First-principles data

gaseous O2CH (name: the neutral radical of the formato ligand) was studied in G0W0@ωB97X-D3(BJ)//ωB97X-D3(BJ) (remark: not checked against measurements), where its binding energy of the occupied level numbered 7 from the HOMO, degenerate sets counted once equals 17.4 eV, its binding energy of the occupied level numbered 8 from the HOMO, degenerate sets counted once equals 17.9 eV, its binding energy of the occupied level numbered 9 from the HOMO, degenerate sets counted once equals 18.6 eV, its binding energy of the occupied level numbered 10 from the HOMO, degenerate sets counted once equals 20.4 eV, its binding energy of the occupied level numbered 11 from the HOMO, degenerate sets counted once equals 21.4 eV and its binding energy of the occupied level numbered 12 from the HOMO, degenerate sets counted once equals 32.3 eV.

gaseous Mo(NtBu)F2 (name: (tert-butylimido)difluoromolybdenum) was studied in G0W0@ωB97X-D3(BJ)//ωB97X-D3(BJ) (remark: not checked against measurements), where its binding energy of the occupied level numbered 7 from the HOMO, degenerate sets counted once equals 13.6 eV, its binding energy of the occupied level numbered 8 from the HOMO, degenerate sets counted once equals 13.9 eV, its binding energy of the occupied level numbered 9 from the HOMO, degenerate sets counted once equals 13.9 eV, its binding energy of the occupied level numbered 10 from the HOMO, degenerate sets counted once equals 14.3 eV, its binding energy of the occupied level numbered 11 from the HOMO, degenerate sets counted once equals 14.4 eV and its binding energy of the occupied level numbered 12 from the HOMO, degenerate sets counted once equals 14.4 eV.

gaseous Ir(O2CH)2 (name: bis(formato)iridium) was studied in G0W0@ωB97X-D3(BJ)//ωB97X-D3(BJ) (remark: not checked against measurements), where its binding energy of the occupied level numbered 7 from the HOMO, degenerate sets counted once equals 10.0 eV, its binding energy of the occupied level numbered 8 from the HOMO, degenerate sets counted once equals 12.0 eV, its binding energy of the occupied level numbered 9 from the HOMO, degenerate sets counted once equals 12.3 eV, its binding energy of the occupied level numbered 10 from the HOMO, degenerate sets counted once equals 12.7 eV, its binding energy of the occupied level numbered 11 from the HOMO, degenerate sets counted once equals 13.2 eV and its binding energy of the occupied level numbered 12 from the HOMO, degenerate sets counted once equals 14.3 eV.

gaseous HfCp2Me2 (name: bis(cyclopentadienyl)dimethylhafnium) was studied in G0W0@ωB97X-D3(BJ)//ωB97X-D3(BJ) (remark: not checked against measurements), where its binding energy of the occupied level numbered 7 from the HOMO, degenerate sets counted once equals 13.2 eV, its binding energy of the occupied level numbered 8 from the HOMO, degenerate sets counted once equals 13.3 eV, its binding energy of the occupied level numbered 9 from the HOMO, degenerate sets counted once equals 13.9 eV, its binding energy of the occupied level numbered 10 from the HOMO, degenerate sets counted once equals 14.0 eV, its binding energy of the occupied level numbered 11 from the HOMO, degenerate sets counted once equals 17.6 eV and its binding energy of the occupied level numbered 12 from the HOMO, degenerate sets counted once equals 18.1 eV.

Within G0W0@ωB97X-D3(BJ)//ωB97X-D3(BJ), gaseous RuCl(CO)3 (name: tricarbonylchlororuthenium) (remark: not checked against measurements) is found to have a binding energy of the occupied level numbered 7 from the HOMO, degenerate sets counted once of 11.0 eV, a binding energy of the occupied level numbered 8 from the HOMO, degenerate sets counted once of 11.2 eV, a binding energy of the occupied level numbered 9 from the HOMO, degenerate sets counted once of 11.3 eV, a binding energy of the occupied level numbered 10 from the HOMO, degenerate sets counted once of 11.4 eV, a binding energy of the occupied level numbered 11 from the HOMO, degenerate sets counted once of 11.5 eV and a binding energy of the occupied level numbered 12 from the HOMO, degenerate sets counted once of 15.2 eV.

gaseous Ir(EtCp)(CO) (name: carbonyl(ethylcyclopentadienyl)iridium) was studied in G0W0@ωB97X-D3(BJ)//ωB97X-D3(BJ) (remark: not checked against measurements; a ground state's spin is unsure), where its binding energy of the occupied level numbered 7 from the HOMO, degenerate sets counted once equals 9.4 eV, its binding energy of the occupied level numbered 8 from the HOMO, degenerate sets counted once equals 10.0 eV, its binding energy of the occupied level numbered 9 from the HOMO, degenerate sets counted once equals 10.5 eV, its binding energy of the occupied level numbered 10 from the HOMO, degenerate sets counted once equals 10.8 eV, its binding energy of the occupied level numbered 11 from the HOMO, degenerate sets counted once equals 12.6 eV and its binding energy of the occupied level numbered 12 from the HOMO, degenerate sets counted once equals 13.0 eV.

Within G0W0@ωB97X-D3(BJ)//ωB97X-D3(BJ), gaseous BH3(NHMe2) (name: (dimethylamine)trihydridoboron) is found to have a binding energy of the occupied level numbered 7 from the HOMO, degenerate sets counted once of 17.8 eV and a binding energy of the occupied level numbered 8 from the HOMO, degenerate sets counted once of 18.6 eV.

Within G0W0@ωB97X-D3(BJ)//ωB97X-D3(BJ), gaseous Ge(CH2SiMe3)Cl3 (name: trichloro(trimethylsilylmethyl)germane) is found to have a binding energy of the occupied level numbered 7 from the HOMO, degenerate sets counted once of 13.8 eV, a binding energy of the occupied level numbered 8 from the HOMO, degenerate sets counted once of 14.0 eV, a binding energy of the occupied level numbered 9 from the HOMO, degenerate sets counted once of 14.3 eV, a binding energy of the occupied level numbered 10 from the HOMO, degenerate sets counted once of 14.6 eV, a binding energy of the occupied level numbered 11 from the HOMO, degenerate sets counted once of 14.9 eV and a binding energy of the occupied level numbered 12 from the HOMO, degenerate sets counted once of 15.4 eV.

gaseous SiCl2(thf) (name: dichloro(tetrahydrofuran)silicon) was studied in G0W0@ωB97X-D3(BJ)//ωB97X-D3(BJ), where its binding energy of the occupied level numbered 7 from the HOMO, degenerate sets counted once equals 12.9 eV, its binding energy of the occupied level numbered 8 from the HOMO, degenerate sets counted once equals 13.2 eV, its binding energy of the occupied level numbered 9 from the HOMO, degenerate sets counted once equals 13.4 eV, its binding energy of the occupied level numbered 10 from the HOMO, degenerate sets counted once equals 13.8 eV, its binding energy of the occupied level numbered 11 from the HOMO, degenerate sets counted once equals 14.1 eV and its binding energy of the occupied level numbered 12 from the HOMO, degenerate sets counted once equals 15.2 eV.

Within G0W0@ωB97X-D3(BJ)//ωB97X-D3(BJ), gaseous AlH(SiH3) (name: hydrido(silyl)aluminium) (remark: not checked against measurements) is found to have a binding energy of the occupied level numbered 7 from the HOMO, degenerate sets counted once of 17.8 eV.

Within G0W0@ωB97X-D3(BJ)//ωB97X-D3(BJ), gaseous WCl5(OH2) (name: aquapentachlorotungsten) (remark: not checked against measurements) is found to have a binding energy of the occupied level numbered 7 from the HOMO, degenerate sets counted once of 12.9 eV, a binding energy of the occupied level numbered 8 from the HOMO, degenerate sets counted once of 13.0 eV, a binding energy of the occupied level numbered 9 from the HOMO, degenerate sets counted once of 13.1 eV, a binding energy of the occupied level numbered 10 from the HOMO, degenerate sets counted once of 13.4 eV, a binding energy of the occupied level numbered 11 from the HOMO, degenerate sets counted once of 13.8 eV and a binding energy of the occupied level numbered 12 from the HOMO, degenerate sets counted once of 13.8 eV.

gaseous La(NEtMe)2(OH) (name: bis(ethylmethylamido)(hydroxo)lanthanum) was studied in G0W0@ωB97X-D3(BJ)//ωB97X-D3(BJ) (remark: not checked against measurements), where its binding energy of the occupied level numbered 7 from the HOMO, degenerate sets counted once equals 12.3 eV, its binding energy of the occupied level numbered 8 from the HOMO, degenerate sets counted once equals 13.2 eV, its binding energy of the occupied level numbered 9 from the HOMO, degenerate sets counted once equals 14.1 eV, its binding energy of the occupied level numbered 10 from the HOMO, degenerate sets counted once equals 14.2 eV, its binding energy of the occupied level numbered 11 from the HOMO, degenerate sets counted once equals 14.4 eV and its binding energy of the occupied level numbered 12 from the HOMO, degenerate sets counted once equals 15.1 eV.

gaseous HfF4(NH3) (name: amminetetrafluorohafnium) was studied in G0W0@ωB97X-D3(BJ)//ωB97X-D3(BJ) (remark: not checked against measurements), where its binding energy of the occupied level numbered 7 from the HOMO, degenerate sets counted once equals 18.8 eV, its binding energy of the occupied level numbered 8 from the HOMO, degenerate sets counted once equals 29.8 eV and its binding energy of the occupied level numbered 9 from the HOMO, degenerate sets counted once equals 35.5 eV.

Within G0W0@ωB97X-D3(BJ)//ωB97X-D3(BJ), gaseous WO(NMe2)2 (name: bis(dimethylamido)oxotungsten) (remark: not checked against measurements) is found to have a binding energy of the occupied level numbered 7 from the HOMO, degenerate sets counted once of 12.8 eV, a binding energy of the occupied level numbered 8 from the HOMO, degenerate sets counted once of 13.2 eV, a binding energy of the occupied level numbered 9 from the HOMO, degenerate sets counted once of 13.8 eV, a binding energy of the occupied level numbered 10 from the HOMO, degenerate sets counted once of 14.3 eV, a binding energy of the occupied level numbered 11 from the HOMO, degenerate sets counted once of 15.7 eV and a binding energy of the occupied level numbered 12 from the HOMO, degenerate sets counted once of 16.0 eV.

gaseous RhCp(NH3) (name: ammine(cyclopentadienyl)rhodium) was studied in G0W0@ωB97X-D3(BJ)//ωB97X-D3(BJ) (remark: not checked against measurements), where its binding energy of the occupied level numbered 7 from the HOMO, degenerate sets counted once equals 8.5 eV, its binding energy of the occupied level numbered 8 from the HOMO, degenerate sets counted once equals 9.4 eV, its binding energy of the occupied level numbered 9 from the HOMO, degenerate sets counted once equals 9.7 eV, its binding energy of the occupied level numbered 10 from the HOMO, degenerate sets counted once equals 12.2 eV, its binding energy of the occupied level numbered 11 from the HOMO, degenerate sets counted once equals 12.4 eV and its binding energy of the occupied level numbered 12 from the HOMO, degenerate sets counted once equals 13.0 eV.

gaseous CrOCl3 (name: trichlorooxochromium) was studied in G0W0@ωB97X-D3(BJ)//ωB97X-D3(BJ) (remark: not checked against measurements), where its binding energy of the occupied level numbered 7 from the HOMO, degenerate sets counted once equals 13.5 eV, its binding energy of the occupied level numbered 8 from the HOMO, degenerate sets counted once equals 13.8 eV, its binding energy of the occupied level numbered 9 from the HOMO, degenerate sets counted once equals 14.3 eV, its binding energy of the occupied level numbered 10 from the HOMO, degenerate sets counted once equals 14.4 eV, its binding energy of the occupied level numbered 11 from the HOMO, degenerate sets counted once equals 14.5 eV and its binding energy of the occupied level numbered 12 from the HOMO, degenerate sets counted once equals 15.4 eV.

Within G0W0@ωB97X-D3(BJ)//ωB97X-D3(BJ), gaseous SeI (name: selenium monoiodide) (remark: not checked against measurements) is found to have a binding energy of the occupied level numbered 7 from the HOMO, degenerate sets counted once of 12.4 eV, a binding energy of the occupied level numbered 8 from the HOMO, degenerate sets counted once of 12.7 eV, a binding energy of the occupied level numbered 9 from the HOMO, degenerate sets counted once of 19.6 eV, a binding energy of the occupied level numbered 10 from the HOMO, degenerate sets counted once of 20.4 eV, a binding energy of the occupied level numbered 11 from the HOMO, degenerate sets counted once of 23.1 eV and a binding energy of the occupied level numbered 12 from the HOMO, degenerate sets counted once of 23.6 eV.

Within G0W0@ωB97X-D3(BJ)//ωB97X-D3(BJ), gaseous Fe(OH) (name: hydroxoiron) (remark: not checked against measurements; a ground state's spin is unsure) is found to have a binding energy of the occupied level numbered 7 from the HOMO, degenerate sets counted once of 12.4 eV, a binding energy of the occupied level numbered 8 from the HOMO, degenerate sets counted once of 13.0 eV, a binding energy of the occupied level numbered 9 from the HOMO, degenerate sets counted once of 13.5 eV, a binding energy of the occupied level numbered 10 from the HOMO, degenerate sets counted once of 14.2 eV, a binding energy of the occupied level numbered 11 from the HOMO, degenerate sets counted once of 16.2 eV and a binding energy of the occupied level numbered 12 from the HOMO, degenerate sets counted once of 17.0 eV.

gaseous c-C4H2F6 (name: 1,1,2,2,3,3-hexafluorocyclobutane) was studied in G0W0@ωB97X-D3(BJ)//ωB97X-D3(BJ), where its binding energy of the occupied level numbered 7 from the HOMO, degenerate sets counted once equals 16.8 eV, its binding energy of the occupied level numbered 8 from the HOMO, degenerate sets counted once equals 16.9 eV, its binding energy of the occupied level numbered 9 from the HOMO, degenerate sets counted once equals 17.2 eV, its binding energy of the occupied level numbered 10 from the HOMO, degenerate sets counted once equals 18.1 eV, its binding energy of the occupied level numbered 11 from the HOMO, degenerate sets counted once equals 18.9 eV and its binding energy of the occupied level numbered 12 from the HOMO, degenerate sets counted once equals 19.5 eV.

Within G0W0@ωB97X-D3(BJ)//ωB97X-D3(BJ), gaseous SiH3(hmds) (name: (bis(trimethylsilyl)amino)silane) is found to have a binding energy of the occupied level numbered 7 from the HOMO, degenerate sets counted once of 12.7 eV, a binding energy of the occupied level numbered 8 from the HOMO, degenerate sets counted once of 13.5 eV, a binding energy of the occupied level numbered 9 from the HOMO, degenerate sets counted once of 13.8 eV, a binding energy of the occupied level numbered 10 from the HOMO, degenerate sets counted once of 14.3 eV, a binding energy of the occupied level numbered 11 from the HOMO, degenerate sets counted once of 14.7 eV and a binding energy of the occupied level numbered 12 from the HOMO, degenerate sets counted once of 15.0 eV.

Within G0W0@ωB97X-D3(BJ)//ωB97X-D3(BJ), gaseous BHMe (name: hydrido(methyl)boron) (remark: not checked against measurements) is found to have a binding energy of the occupied level numbered 7 from the HOMO, degenerate sets counted once of 16.7 eV and a binding energy of the occupied level numbered 8 from the HOMO, degenerate sets counted once of 23.2 eV.

gaseous Ta(O)Me3 (name: trimethyloxotantalum) was studied in G0W0@ωB97X-D3(BJ)//ωB97X-D3(BJ) (remark: not checked against measurements), where its binding energy of the occupied level numbered 7 from the HOMO, degenerate sets counted once equals 22.0 eV and its binding energy of the occupied level numbered 8 from the HOMO, degenerate sets counted once equals 26.8 eV.

Within G0W0@ωB97X-D3(BJ)//ωB97X-D3(BJ), gaseous Ti(vinyl)Cl3 (name: trichloro(vinyl)titanium) (remark: not checked against measurements) is found to have a binding energy of the occupied level numbered 7 from the HOMO, degenerate sets counted once of 13.6 eV, a binding energy of the occupied level numbered 8 from the HOMO, degenerate sets counted once of 14.8 eV, a binding energy of the occupied level numbered 9 from the HOMO, degenerate sets counted once of 16.3 eV, a binding energy of the occupied level numbered 10 from the HOMO, degenerate sets counted once of 19.4 eV, a binding energy of the occupied level numbered 11 from the HOMO, degenerate sets counted once of 24.6 eV and a binding energy of the occupied level numbered 12 from the HOMO, degenerate sets counted once of 24.7 eV.

gaseous Ni(vtms)(CO)2 (name: dicarbonyl(vinyltrimethylsilane)nickel) was studied in G0W0@ωB97X-D3(BJ)//ωB97X-D3(BJ) (remark: not checked against measurements), where its binding energy of the occupied level numbered 7 from the HOMO, degenerate sets counted once equals 10.9 eV, its binding energy of the occupied level numbered 8 from the HOMO, degenerate sets counted once equals 11.1 eV, its binding energy of the occupied level numbered 9 from the HOMO, degenerate sets counted once equals 13.7 eV, its binding energy of the occupied level numbered 10 from the HOMO, degenerate sets counted once equals 14.3 eV, its binding energy of the occupied level numbered 11 from the HOMO, degenerate sets counted once equals 14.6 eV and its binding energy of the occupied level numbered 12 from the HOMO, degenerate sets counted once equals 14.8 eV.

Within G0W0@ωB97X-D3(BJ)//ωB97X-D3(BJ), gaseous SiCl3(OSiMe3) (name: trichloro(trimethylsiloxy)silane) is found to have a binding energy of the occupied level numbered 7 from the HOMO, degenerate sets counted once of 14.3 eV, a binding energy of the occupied level numbered 8 from the HOMO, degenerate sets counted once of 14.7 eV, a binding energy of the occupied level numbered 9 from the HOMO, degenerate sets counted once of 15.1 eV, a binding energy of the occupied level numbered 10 from the HOMO, degenerate sets counted once of 15.3 eV, a binding energy of the occupied level numbered 11 from the HOMO, degenerate sets counted once of 16.7 eV and a binding energy of the occupied level numbered 12 from the HOMO, degenerate sets counted once of 18.9 eV.

Within G0W0@ωB97X-D3(BJ)//ωB97X-D3(BJ), gaseous Ir(MeCp)(cod) (name: (1,5-cyclooctadiene)(methylcyclopentadienyl)iridium) (remark: not checked against measurements) is found to have a binding energy of the occupied level numbered 7 from the HOMO, degenerate sets counted once of 9.9 eV, a binding energy of the occupied level numbered 8 from the HOMO, degenerate sets counted once of 10.1 eV, a binding energy of the occupied level numbered 9 from the HOMO, degenerate sets counted once of 10.9 eV, a binding energy of the occupied level numbered 10 from the HOMO, degenerate sets counted once of 12.0 eV, a binding energy of the occupied level numbered 11 from the HOMO, degenerate sets counted once of 12.1 eV and a binding energy of the occupied level numbered 12 from the HOMO, degenerate sets counted once of 12.3 eV.

Within G0W0@ωB97X-D3(BJ)//ωB97X-D3(BJ), gaseous W(vinyl)Cl5 (name: pentachloro(vinyl)tungsten) (remark: not checked against measurements) is found to have a binding energy of the occupied level numbered 7 from the HOMO, degenerate sets counted once of 12.4 eV, a binding energy of the occupied level numbered 8 from the HOMO, degenerate sets counted once of 13.0 eV, a binding energy of the occupied level numbered 9 from the HOMO, degenerate sets counted once of 13.3 eV, a binding energy of the occupied level numbered 10 from the HOMO, degenerate sets counted once of 13.8 eV, a binding energy of the occupied level numbered 11 from the HOMO, degenerate sets counted once of 14.0 eV and a binding energy of the occupied level numbered 12 from the HOMO, degenerate sets counted once of 14.2 eV.

gaseous Rh(O2CH)2 (name: bis(formato)rhodium) was studied in G0W0@ωB97X-D3(BJ)//ωB97X-D3(BJ) (remark: not checked against measurements), where its binding energy of the occupied level numbered 7 from the HOMO, degenerate sets counted once equals 12.3 eV, its binding energy of the occupied level numbered 8 from the HOMO, degenerate sets counted once equals 12.6 eV, its binding energy of the occupied level numbered 9 from the HOMO, degenerate sets counted once equals 12.8 eV, its binding energy of the occupied level numbered 10 from the HOMO, degenerate sets counted once equals 13.4 eV, its binding energy of the occupied level numbered 11 from the HOMO, degenerate sets counted once equals 13.7 eV and its binding energy of the occupied level numbered 12 from the HOMO, degenerate sets counted once equals 15.9 eV.

Within G0W0@ωB97X-D3(BJ)//ωB97X-D3(BJ), gaseous WOCl4(NCMe) (name: (acetonitrile)tetrachlorooxotungsten) (remark: not checked against measurements) is found to have a binding energy of the occupied level numbered 7 from the HOMO, degenerate sets counted once of 13.5 eV, a binding energy of the occupied level numbered 8 from the HOMO, degenerate sets counted once of 13.9 eV, a binding energy of the occupied level numbered 9 from the HOMO, degenerate sets counted once of 14.2 eV, a binding energy of the occupied level numbered 10 from the HOMO, degenerate sets counted once of 14.6 eV, a binding energy of the occupied level numbered 11 from the HOMO, degenerate sets counted once of 14.7 eV and a binding energy of the occupied level numbered 12 from the HOMO, degenerate sets counted once of 16.9 eV.

gaseous CHF2CH2 (name: 2,2-difluoroethyl radical) was studied in G0W0@ωB97X-D3(BJ)//ωB97X-D3(BJ) (remark: not checked against measurements), where its binding energy of the occupied level numbered 7 from the HOMO, degenerate sets counted once equals 17.9 eV, its binding energy of the occupied level numbered 8 from the HOMO, degenerate sets counted once equals 18.7 eV, its binding energy of the occupied level numbered 9 from the HOMO, degenerate sets counted once equals 19.2 eV, its binding energy of the occupied level numbered 10 from the HOMO, degenerate sets counted once equals 21.5 eV, its binding energy of the occupied level numbered 11 from the HOMO, degenerate sets counted once equals 22.0 eV and its binding energy of the occupied level numbered 12 from the HOMO, degenerate sets counted once equals 24.9 eV.

gaseous ReOF4 (name: tetrafluorooxorhenium) was studied in G0W0@ωB97X-D3(BJ)//ωB97X-D3(BJ) (remark: not checked against measurements), where its binding energy of the occupied level numbered 7 from the HOMO, degenerate sets counted once equals 16.0 eV, its binding energy of the occupied level numbered 8 from the HOMO, degenerate sets counted once equals 16.3 eV, its binding energy of the occupied level numbered 9 from the HOMO, degenerate sets counted once equals 17.4 eV, its binding energy of the occupied level numbered 10 from the HOMO, degenerate sets counted once equals 18.1 eV, its binding energy of the occupied level numbered 11 from the HOMO, degenerate sets counted once equals 18.4 eV and its binding energy of the occupied level numbered 12 from the HOMO, degenerate sets counted once equals 18.4 eV.

Within G0W0@ωB97X-D3(BJ)//ωB97X-D3(BJ), gaseous MnBr(CO)3 (name: bromotricarbonylmanganese) (remark: not checked against measurements) is found to have a binding energy of the occupied level numbered 7 from the HOMO, degenerate sets counted once of 17.2 eV, a binding energy of the occupied level numbered 8 from the HOMO, degenerate sets counted once of 19.4 eV, a binding energy of the occupied level numbered 9 from the HOMO, degenerate sets counted once of 20.0 eV, a binding energy of the occupied level numbered 10 from the HOMO, degenerate sets counted once of 23.4 eV and a binding energy of the occupied level numbered 11 from the HOMO, degenerate sets counted once of 35.4 eV.